Computed values

## BaSrAl8 [Cmmm, no. 65]
PBE results
volume: 23.1 Å³/atom

## BiIn2GaSe6 [R3, no. 146], +1.8% shear strain between [11-20] and [0001]
PET-OMat-S (machine-learned potential) results
energy relative to the unstrained cell: 0.380 meV/atom
shear stress: 0.263 GPa

## Bi3SbTe6, nanosheet
HSE06@PBE results
theoretical smallest direct gap: 1.603 eV

## ZnTe [F-43m, no. 216], -0.8% biaxial strain in the (001) plane
rSCAN results
energy relative to the unstrained cell: 1.007 meV/atom
mean in-plane stress, positive in tension: -0.580 GPa

## Al2NP [P4/mmm, no. 123]
RPBE results
density of states within about 0.2 eV of the Fermi level: 0.136 states/eV per atom

## HfMoN2 [P-3m1, no. 164], -1.6% biaxial strain in the (10-10) plane
PBE results
energy relative to the unstrained cell: 11.48 meV/atom
mean in-plane stress, positive in tension: -10.54 GPa

## CoFe3B4 [Pm], -1.2% biaxial strain in the (010) plane
PBEsol results
net moment: 0.41 μB/atom

## wurtzite InN [P63mc], +0.5% biaxial strain in the (11-20) plane
PBEsol results
lattice constant a: 3.548 Å
lattice constant c: 5.745 Å
density: 6.864 g/cm³
mean distance to the nearest neighbour: 2.160 Å
shortest distance from N to its first shell of neighbours: 2.160 Å
longest distance from N to its first shell of neighbours: 2.171 Å
observed: unstrained InN (P63mc): a = 3.533, c = 5.692 Å, density 6.81 g/cm³ (298 K)

## Hg2STe [R-3m, no. 166]
PBEsol results
volume: 23.7 Å³/atom

## Sn5Ge3O8 [P4mm, no. 99], P4mm order with 50% unlike pairs
rVV10 results
energy of formation: -1.35 eV/atom

## BeZn3O4 [P3m1]
PBEsol results
energy of formation: -1.71 eV/atom

## KHF2 [I4/mcm, no. 140], -0.75% uniaxial strain along [100]
HSE06@PBE results
theoretical band gap: 9.82 eV

## MnGeO3 [R3c]
PBEsol+U results
remark: not the ground state
net moment: 1.00 μB/atom

## KLaHf2O6 [Amm2]
PBEsol results
mean electron mass: 0.68 m_e

## Al3SbAs2 [P3m1, no. 156]
PET-OMAD-S+D3(BJ) (machine-learned potential) results
elastic constant C44: 29.05 GPa

## 1T-HfSe2 [P-3m1], -3% biaxial strain in the (0001) plane, other dimensions held
LDA results
theoretical band gap: 0.00 eV
observed: unstrained HfSe2 (P-3m1): band gap 1.13 eV

## Al5P3As2 [R3m, no. 160]
GFN1-xTB (tight binding) results
lowest optical phonon at the zone centre (negative if imaginary): 45.96 cm⁻¹

## elpasolite Rb2KVF6, -3.6% uniaxial strain along [111], other dimensions held
WC results
net moment: 0.20 μB/atom

## Al6P5As [P3m1, no. 156]
PBEsol results
static permittivity: 10.7

## HfGeSi2O8 [Pmmm, no. 47]
GLLB-SC results
theoretical smallest direct gap: 3.906 eV

## MgZnO2 [P-3m1, no. 164], +2.4% uniaxial strain along [11-20]
optB86b-vdW+U results
remark: doubtful
hole mass (harmonic mean over directions): 1.415 m_e

## NaCl-type LaAs, +1% uniaxial strain along [111]
revPBE+D3(BJ) results
energy relative to the unstrained cell: 0.710 meV/atom
uniaxial stress, positive in tension: 0.801 GPa

## Sn3GeSi2N8 [Pm, no. 6], +3% biaxial strain in the (001) plane
GLLB-SC results
theoretical band gap: 2.61 eV

## RbKLa2Se4 [C2/m, no. 12]
PBE results
remark: doubtful
mean electron mass: 0.67 m_e

## NaAgNb2O6 [R3, no. 146]
SCAN results
remark: doubtful: the result may have an error that comes from the set-up or the analysis
mean electron mass: 1.27 m_e

## ZrO2 [P42/nmc], -1.5% biaxial strain in the (100) plane
GW (G₀W₀@PBE) results
theoretical band gap: 5.43 eV
observed: unstrained ZrO2 (tetragonal, P42/nmc): band gap 5.8 eV

## RbCuMnN2 [P-4m2, no. 115]
WC results
remark: doubtful: it includes the strain energy of another functional's geometry
energy of formation: 0.04 eV/atom

## NiPdRh4S8 [F-43m, no. 216], -2.4% biaxial strain in the (001) plane
PBE results
density of states within about 0.4 eV of the Fermi level: 0.602 states/eV per atom
energy relative to the unstrained cell: 9.769 meV/atom
mean in-plane stress, positive in tension: -3.684 GPa

## Al4B4Sb5As3 [P3m1, no. 156]
HSE06 results
theoretical band gap: 0.00 eV

## ZrNiCu [P-62m, no. 189]
SevenNet-0 (machine-learned potential) results
remark: doubtful: it relaxed to a cell whose proportions differ from the given one's by over 8%
volume: 15.1 Å³/atom

## Fe2CoNi [R3m]
EAM (force field) results
volume: 11.3 Å³/atom

## Ba2ZrPbO6 [P4/mmm, no. 123], P4/mmm order with 33% unlike pairs
GLLB-SC results
theoretical band gap: 1.17 eV